Relaxed structures from a DFT study of interstitial Na at the Te core of the 30° Shockley partial in CdTe (F-43m)

They can include metastable forms and reference structures, such as a clean host or a free molecule. Learned potentials proposed many of the starting structures, and made any amorphous part.

The defect in the dipole's cell (Cd288NaTe288, charge +3), relaxed in r2SCAN:
577
Lattice="24.8616 -22.7179 1.0841 23.4425 22.7179 -1.3517 0 0 18.5481" pbc="T T T"
Cd 33.172 11.814 -0.694
Te 14.406 10.835 -0.641
Te 30.512 10.86 -0.569
Te 19.839 7.077 -0.463
Te 27.892 7.072 -0.453
Cd 30.549 8.032 -0.537
Te 22.479 10.847 -0.484
Cd 17.095 11.775 -0.536
Cd 25.157 11.785 -0.496
Te 17.116 14.629 -0.544
Te 25.147 14.625 -0.48
Cd 19.808 15.561 -0.475
Cd 27.819 15.567 -0.54
Te 27.828 18.408 -0.466
Cd 22.523 8.009 -0.436
Te 19.865 18.411 -0.399
Cd 22.552 19.375 -0.388
Te 25.319 3.285 -0.316
Cd 27.975 4.241 -0.35
Te 22.875 -0.486 -0.097
Te 30.881 -0.521 -0.118
Cd 17.657 0.494 -0.112
Cd 25.537 0.459 -0.118
Cd 33.491 0.506 -0.125
Te 20.378 -4.262 0.128
Te 28.426 -4.277 0.076
Cd 31.106 -3.359 0.119
Cd 23.047 -3.318 0.066
Te 36.616 -4.214 0.209
Cd 15.104 -3.384 0.23
Te 33.915 -8.054 0.257
Te 17.776 -8.039 0.337
Cd 36.594 -7.093 0.335
Cd 12.441 -7.324 0.516
Te 12.51 -4.498 0.497
Cd 39.323 -3.382 0.606
Te 9.723 -8.078 0.687
Cd 7.051 -3.388 0.775
Te 7.021 -0.523 0.873
Te 39.595 -0.506 0.9
Te 47.584 -0.498 0.852
Cd 44.933 0.471 0.909
Cd 4.404 0.532 1.047
Te 4.87 3.325 1.332
Cd 7.572 4.242 1.298
Cd 39.959 4.374 1.316
Te 39.937 7.177 1.396
Te 7.672 7.066 1.484
Cd 37.234 0.755 1.56
Te 37.26 3.51 1.633
Cd 10.374 7.985 1.624
Cd 34.546 8.113 1.614
Te 34.539 10.929 1.619
Te 13.211 3.245 1.706
Cd 13.068 11.805 1.664
Te 11.056 -0.672 1.797
Te 15.793 7.077 1.773
Te 31.909 7.105 1.78
Cd 18.488 8.01 1.85
Te 18.452 10.853 1.789
Te 26.504 10.855 1.822
Cd 21.14 11.785 1.834
Cd 29.173 11.805 1.755
Te 21.148 14.629 1.843
Te 29.162 14.643 1.773
Cd 23.829 15.575 1.847
Cd 15.899 4.243 1.856
Cd 31.947 4.283 1.87
Te 23.873 7.073 1.89
Cd 26.545 8.019 1.865
Te 23.875 18.419 1.923
Cd 26.548 19.38 1.876
Te 21.293 3.299 1.975
Te 29.321 3.281 1.976
Cd 23.968 4.239 1.992
Te 26.878 -0.502 2.211
Te 34.875 -0.507 2.206
Cd 13.692 0.477 2.17
Cd 21.533 0.475 2.211
Cd 29.53 0.457 2.186
Te 18.866 -0.478 2.264
Cd 24.395 -18.442 2.436
Te 24.388 -4.263 2.394
Cd 19.047 -3.311 2.442
Cd 27.064 -3.336 2.386
Te 21.717 -19.419 2.504
Te 24.474 -15.609 2.523
Cd 27.153 -14.658 2.506
Te 27.182 -11.822 2.529
Te 29.857 -8.051 2.506
Te 21.79 -8.03 2.541
Cd 24.468 -7.099 2.49
Te 32.498 -4.277 2.452
Cd 35.185 -3.374 2.493
Cd 19.18 -14.616 2.613
Cd 21.831 -10.862 2.564
Cd 29.866 -10.895 2.555
Cd 32.542 -7.135 2.566
Te 16.382 -4.268 2.59
Te 35.251 -11.88 2.661
Te 19.151 -11.794 2.655
Te 37.941 -8.05 2.669
Cd 16.426 -7.104 2.653
Cd 11.08 -3.488 2.678
Cd 13.783 -10.886 2.831
Te 13.764 -8.06 2.885
Cd 40.639 -7.148 2.856
Te 40.691 -4.285 2.923
Cd 8.386 -7.134 3.013
Cd 43.402 -3.363 3.007
Cd 8.479 0.528 2.993
Te 8.4 -4.289 3.069
Te 43.594 -0.515 3.218
Cd 40.981 0.515 3.225
Te 3.255 -0.493 3.405
Cd 0.598 0.482 3.455
Te 9.068 3.272 3.647
Te 41.193 3.317 3.617
Cd 38.597 8.112 3.726
Cd 11.855 4.252 3.949
Te 35.912 7.211 3.924
Cd 33.186 11.858 3.942
Cd 35.865 4.413 3.964
Te 11.735 7.065 3.979
Te 14.414 10.858 3.999
Cd 14.439 8.008 4.082
Cd 30.555 8.051 4.1
Te 30.527 10.882 4.068
Cd 17.106 11.788 4.103
Cd 25.165 11.803 4.143
Te 17.121 14.64 4.094
Cd 27.849 15.605 4.104
Te 17.24 3.291 4.212
Te 33.296 3.314 4.196
Te 19.836 7.073 4.18
Te 27.899 7.079 4.184
Cd 22.521 8.012 4.205
Te 22.488 10.853 4.154
Te 25.175 14.645 4.158
Cd 19.814 15.565 4.164
Te 19.872 18.413 4.239
Te 27.906 18.452 4.171
Te 25.319 3.289 4.322
Cd 19.934 4.235 4.282
Cd 27.975 4.248 4.287
Cd 22.561 19.37 4.253
Te 22.866 -0.487 4.534
Te 30.882 -0.519 4.518
Cd 17.464 0.47 4.541
Cd 25.529 0.461 4.516
Cd 33.492 0.51 4.513
Te 14.771 -0.483 4.614
Te 25.719 -19.406 4.747
Cd 28.398 -18.435 4.741
Te 28.429 -4.277 4.715
Cd 23.038 -3.319 4.706
Cd 20.433 -18.433 4.833
Te 28.492 -15.604 4.826
Cd 23.156 -14.652 4.85
Cd 25.84 -10.879 4.848
Te 25.816 -8.042 4.81
Cd 28.496 -7.119 4.819
Te 20.365 -4.255 4.771
Te 36.618 -4.214 4.847
Cd 31.108 -3.357 4.756
Te 20.477 -15.605 4.922
Cd 31.18 -14.675 4.874
Te 23.161 -11.819 4.878
Te 31.222 -11.835 4.878
Te 33.918 -8.055 4.895
Cd 20.443 -7.089 4.858
Cd 14.993 -3.329 4.871
Cd 17.809 -10.852 4.978
Cd 33.914 -10.914 4.973
Te 17.767 -8.023 4.973
Cd 36.597 -7.093 4.973
Te 15.133 -11.788 5.137
Te 12.304 -4.179 5.131
Cd 12.378 -7.03 5.158
Cd 39.326 -3.382 5.243
Te 9.728 -8.03 5.327
Cd 7.133 -3.299 5.426
Te 39.594 -0.506 5.535
Te 47.584 -0.504 5.492
Te 7.425 -0.44 5.499
Cd 44.935 0.473 5.547
Cd 4.713 0.483 5.649
Na 10.493 1.516 5.85
Te 4.92 3.312 5.945
Cd 7.609 4.247 5.971
Cd 39.961 4.375 5.951
Te 39.939 7.178 6.028
Te 7.685 7.078 6.096
Cd 37.235 0.757 6.199
Cd 34.547 8.129 6.248
Te 37.262 3.511 6.268
Cd 10.38 7.991 6.31
Te 34.538 10.946 6.253
Cd 13.072 11.809 6.311
Te 13.16 3.247 6.376
Te 15.779 7.063 6.422
Te 31.911 7.113 6.415
Te 18.451 10.848 6.427
Cd 29.173 11.81 6.391
Te 29.164 14.646 6.417
Cd 15.904 4.229 6.519
Cd 31.947 4.29 6.505
Te 23.873 7.071 6.527
Cd 18.475 8.003 6.49
Cd 26.544 8.02 6.5
Te 26.506 10.856 6.459
Cd 21.139 11.786 6.471
Te 21.156 14.631 6.48
Cd 23.838 15.582 6.481
Cd 26.58 19.398 6.506
Te 21.287 3.296 6.617
Te 29.322 3.285 6.612
Cd 23.963 4.235 6.631
Te 23.902 18.427 6.557
Te 26.878 -0.502 6.84
Te 34.876 -0.507 6.842
Cd 21.492 0.467 6.823
Cd 29.529 0.46 6.82
Te 18.817 -0.475 6.864
Te 24.387 -4.264 7.028
Cd 27.062 -3.336 7.022
Cd 13.575 0.427 7.026
Te 21.726 -19.419 7.141
Cd 24.406 -18.447 7.077
Cd 27.156 -14.657 7.148
Te 29.86 -8.051 7.143
Cd 24.467 -7.099 7.126
Te 32.5 -4.278 7.088
Cd 35.186 -3.374 7.13
Cd 18.992 -3.308 7.069
Te 24.479 -15.614 7.161
Cd 19.182 -14.614 7.248
Te 27.185 -11.821 7.166
Cd 21.832 -10.861 7.199
Cd 29.87 -10.895 7.194
Te 21.789 -8.03 7.172
Cd 32.544 -7.136 7.204
Te 16.319 -4.242 7.202
Te 35.255 -11.876 7.305
Te 19.153 -11.793 7.287
Te 37.943 -8.047 7.309
Cd 16.402 -7.078 7.28
Cd 13.763 -10.815 7.438
Te 13.72 -7.984 7.465
Cd 40.64 -7.146 7.496
Cd 11.039 -3.266 7.539
Te 40.693 -4.283 7.561
Cd 43.405 -3.364 7.644
Cd 8.386 -7.117 7.661
Te 8.398 -4.282 7.735
Te 43.593 -0.517 7.852
Cd 40.98 0.513 7.86
Te 3.344 -0.475 7.962
Te 11.134 -0.532 8.089
Cd 8.492 0.428 8.071
Cd 0.67 0.473 8.05
Te 41.197 3.315 8.25
Te 8.961 3.282 8.312
Cd 38.592 8.128 8.346
Cd 35.865 4.415 8.597
Te 11.723 6.999 8.627
Te 35.911 7.213 8.554
Te 14.409 10.838 8.639
Cd 33.178 11.851 8.582
Cd 11.723 4.141 8.68
Cd 14.407 7.982 8.737
Cd 30.552 8.046 8.736
Te 30.52 10.876 8.705
Cd 17.098 11.778 8.741
Te 17.122 14.632 8.73
Cd 27.832 15.584 8.746
Te 33.296 3.315 8.829
Te 19.835 7.077 8.817
Te 27.896 7.077 8.819
Cd 22.52 8.01 8.841
Te 22.482 10.849 8.791
Cd 25.16 11.792 8.78
Te 25.16 14.632 8.798
Cd 19.814 15.564 8.798
Te 27.865 18.424 8.823
Te 17.241 3.29 8.87
Cd 19.926 4.241 8.923
Cd 27.973 4.245 8.923
Te 19.879 18.413 8.873
Cd 22.57 19.377 8.88
Te 25.317 3.286 8.958
Te 22.856 -0.486 9.143
Te 30.882 -0.52 9.15
Cd 25.52 0.457 9.14
Cd 33.491 0.511 9.146
Cd 17.566 0.476 9.226
Te 28.43 -4.278 9.348
Cd 23.02 -3.318 9.332
Te 25.743 -19.413 9.379
Cd 28.429 -18.451 9.36
Te 25.817 -8.044 9.445
Te 20.347 -4.255 9.382
Cd 31.108 -3.358 9.392
Te 14.918 -0.49 9.365
Cd 20.437 -18.436 9.469
Te 28.504 -15.615 9.453
Cd 23.159 -14.654 9.485
Cd 31.192 -14.684 9.499
Te 23.164 -11.821 9.512
Te 31.225 -11.84 9.513
Cd 25.843 -10.881 9.485
Te 33.917 -8.055 9.535
Cd 20.432 -7.088 9.483
Cd 28.497 -7.121 9.455
Te 36.617 -4.214 9.484
Cd 14.988 -3.328 9.546
Te 20.48 -15.607 9.555
Cd 33.915 -10.914 9.617
Cd 17.802 -10.85 9.604
Te 17.757 -8.022 9.586
Cd 36.596 -7.093 9.612
Te 15.12 -11.771 9.734
Cd 12.399 -7.092 9.833
Te 12.342 -4.272 9.864
Cd 39.323 -3.381 9.88
Te 9.729 -8.043 9.967
Cd 7.101 -3.374 10.094
Te 47.612 -0.496 10.09
Te 39.587 -0.504 10.169
Cd 44.957 0.471 10.167
Te 7.19 -0.524 10.324
Cd 4.555 0.502 10.347
Te 4.895 3.32 10.598
Cd 39.958 4.372 10.579
Te 39.936 7.176 10.644
Cd 7.592 4.265 10.656
Te 7.675 7.096 10.742
Cd 37.229 0.756 10.841
Te 37.259 3.511 10.902
Cd 10.386 7.973 10.942
Cd 34.545 8.113 10.884
Te 34.538 10.927 10.886
Cd 13.069 11.803 10.946
Te 13.13 3.185 11.005
Te 31.908 7.104 11.049
Cd 29.172 11.807 11.03
Cd 31.947 4.282 11.14
Te 15.773 7.034 11.058
Cd 18.459 7.989 11.127
Cd 26.545 8.019 11.137
Te 18.443 10.837 11.064
Te 26.504 10.853 11.097
Cd 21.129 11.777 11.107
Te 21.144 14.623 11.117
Te 29.167 14.641 11.056
Cd 23.824 15.574 11.119
Te 29.321 3.28 11.246
Cd 15.813 4.182 11.159
Te 23.873 7.074 11.164
Te 23.875 18.417 11.197
Cd 26.551 19.385 11.154
Te 21.293 3.299 11.253
Cd 23.966 4.24 11.267
Te 18.906 -0.488 11.529
Te 26.877 -0.504 11.466
Te 34.87 -0.509 11.478
Cd 21.558 0.475 11.47
Cd 29.529 0.455 11.451
Te 24.384 -4.265 11.649
Cd 13.298 0.356 11.555
Cd 24.415 -18.45 11.704
Te 32.497 -4.278 11.726
Cd 19.012 -3.322 11.707
Cd 27.06 -3.337 11.653
Te 21.733 -19.42 11.776
Te 24.484 -15.616 11.794
Cd 27.166 -14.668 11.778
Te 27.186 -11.829 11.802
Cd 21.83 -10.863 11.829
Cd 29.871 -10.902 11.83
Te 29.858 -8.056 11.78
Te 21.786 -8.032 11.796
Cd 24.463 -7.1 11.756
Cd 32.541 -7.136 11.842
Te 16.354 -4.274 11.848
Cd 35.184 -3.375 11.767
Cd 19.18 -14.619 11.878
Te 35.255 -11.887 11.944
Te 19.15 -11.797 11.909
Te 37.943 -8.052 11.945
Cd 16.42 -7.1 11.918
Cd 13.775 -10.874 12.075
Te 13.756 -8.053 12.115
Cd 40.639 -7.148 12.129
Te 40.691 -4.285 12.195
Cd 11.063 -3.247 12.203
Cd 8.394 -7.13 12.303
Cd 43.402 -3.361 12.273
Te 8.424 -4.303 12.391
Te 43.592 -0.513 12.469
Cd 8.66 0.479 12.543
Cd 40.979 0.518 12.487
Te 3.249 -0.488 12.652
Cd 0.597 0.481 12.706
Te 41.192 3.32 12.884
Te 8.956 3.297 12.959
Cd 38.6 8.083 12.981
Te 11.151 -0.591 13.072
Cd 35.861 4.404 13.235
Te 35.909 7.2 13.192
Cd 33.183 11.824 13.219
Cd 11.699 4.106 13.257
Te 11.728 6.976 13.265
Te 14.406 10.83 13.274
Te 30.521 10.865 13.341
Cd 14.404 7.973 13.36
Cd 30.553 8.037 13.372
Te 22.478 10.847 13.428
Cd 17.092 11.772 13.377
Cd 25.156 11.793 13.415
Te 17.113 14.626 13.367
Te 25.158 14.633 13.433
Cd 19.803 15.558 13.434
Cd 27.831 15.589 13.376
Te 17.236 3.275 13.492
Te 33.292 3.308 13.467
Te 19.831 7.07 13.452
Te 27.897 7.073 13.456
Cd 22.514 8.007 13.477
Te 19.856 18.407 13.509
Te 27.873 18.429 13.459
Cd 22.543 19.369 13.517
Te 25.325 3.286 13.592
Cd 19.915 4.233 13.554
Cd 27.979 4.244 13.559
Te 22.898 -0.491 13.791
Te 30.875 -0.521 13.788
Cd 17.561 0.457 13.838
Cd 25.555 0.46 13.782
Cd 33.486 0.504 13.785
Te 14.933 -0.523 13.896
Te 25.723 -19.409 14.024
Cd 28.411 -18.449 14.007
Te 20.378 -4.268 14.016
Te 28.423 -4.28 13.983
Cd 31.102 -3.359 14.028
Cd 23.045 -3.323 13.967
Cd 20.434 -18.433 14.098
Te 28.499 -15.612 14.097
Cd 23.157 -14.653 14.115
Cd 31.189 -14.682 14.149
Te 23.158 -11.819 14.147
Cd 25.839 -10.882 14.117
Te 25.81 -8.043 14.079
Cd 20.449 -7.1 14.121
Cd 28.492 -7.123 14.091
Te 36.618 -4.214 14.12
Te 20.476 -15.604 14.19
Te 31.222 -11.837 14.155
Cd 17.813 -10.874 14.24
Cd 33.914 -10.916 14.249
Te 33.917 -8.056 14.171
Te 17.779 -8.048 14.219
Cd 36.596 -7.093 14.247
Cd 15.032 -3.332 14.187
Te 15.139 -11.82 14.366
Cd 12.421 -7.16 14.461
Te 12.397 -4.345 14.49
Cd 39.326 -3.379 14.515
Te 9.738 -8.072 14.604
Cd 7.099 -3.315 14.698
Te 47.552 -0.503 14.735
Te 7.215 -0.473 14.845
Te 39.598 -0.503 14.806
Cd 44.909 0.477 14.806
Cd 4.57 0.496 14.976
Te 4.886 3.318 15.245
Cd 39.959 4.37 15.222
Cd 7.592 4.245 15.266
Te 39.935 7.174 15.299
Te 7.67 7.082 15.39
Cd 37.235 0.751 15.472
Te 37.259 3.506 15.541
Cd 34.543 8.097 15.523
Te 34.538 10.91 15.528
Te 13.123 3.166 15.643
Cd 10.377 7.97 15.555
Cd 13.066 11.803 15.577
Te 15.77 7.027 15.689
Te 31.905 7.096 15.689
Te 18.44 10.832 15.7
Te 26.499 10.848 15.731
Cd 21.125 11.773 15.744
Cd 29.168 11.792 15.662
Te 29.153 14.626 15.686
Cd 15.816 4.176 15.773
Cd 31.946 4.275 15.78
Te 23.874 7.073 15.798
Cd 18.457 7.984 15.76
Cd 26.546 8.014 15.772
Te 21.137 14.619 15.753
Cd 23.817 15.569 15.752
Te 23.858 18.413 15.83
Cd 26.528 19.381 15.771
Te 21.303 3.298 15.879
Te 29.319 3.277 15.886
Cd 23.975 4.24 15.899
Te 18.939 -0.497 16.135
Te 26.879 -0.504 16.12
Te 34.873 -0.508 16.114
Cd 21.585 0.478 16.102
Cd 29.531 0.453 16.097
Cd 13.613 0.412 16.205
Cd 24.397 -18.441 16.342
Te 24.387 -4.265 16.298
Cd 19.061 -3.327 16.34
Cd 27.063 -3.338 16.294
Te 21.716 -19.417 16.413
Te 24.475 -15.609 16.432
Cd 27.157 -14.66 16.413
Te 27.181 -11.823 16.438
Te 29.855 -8.054 16.417
Te 21.787 -8.033 16.445
Cd 24.465 -7.101 16.398
Te 32.495 -4.277 16.361
Cd 35.183 -3.375 16.402
Cd 19.179 -14.62 16.519
Cd 21.829 -10.865 16.471
Cd 29.868 -10.9 16.469
Cd 32.539 -7.135 16.476
Te 16.413 -4.311 16.459
Te 35.253 -11.89 16.577
Te 19.148 -11.798 16.56
Te 37.94 -8.052 16.581
Cd 16.448 -7.139 16.553
Cd 13.792 -10.948 16.703
Te 13.796 -8.131 16.725
Cd 40.637 -7.149 16.767
Te 40.688 -4.286 16.834
Cd 11.079 -3.532 16.841
Cd 8.38 -7.163 16.921
Cd 43.398 -3.362 16.917
Te 8.38 -4.329 17.004
Te 43.591 -0.515 17.126
Cd 40.978 0.515 17.135
Cd 8.403 0.507 17.188
Te 3.196 -0.489 17.251
Cd 0.55 0.488 17.327
Te 11.021 -0.677 17.514
Te 41.189 3.318 17.527
Te 8.978 3.268 17.592
Cd 38.599 8.1 17.635
Te 35.912 7.203 17.835
Cd 11.732 4.124 17.901
Cd 35.865 4.406 17.874
Te 11.724 6.983 17.889
Cd 14.406 7.98 17.985
Te 17.259 3.292 18.112
Te 33.295 3.31 18.107
Cd 19.943 4.243 18.181
Te 15.03 -0.553 18.485
Cd 28.394 -18.437 18.634
Te 25.71 -19.406 18.659
Cd 20.429 -18.432 18.742
Te 28.491 -15.605 18.735
Te 25.812 -8.042 18.72
Cd 28.494 -7.12 18.728
Te 20.474 -15.603 18.832
Cd 23.153 -14.651 18.757
Cd 31.186 -14.686 18.788
Te 23.158 -11.818 18.788
Te 31.221 -11.842 18.794
Cd 25.838 -10.88 18.757
Cd 20.449 -7.096 18.769
Cd 17.808 -10.868 18.889
Cd 33.91 -10.912 18.878
Te 15.131 -11.801 19.042
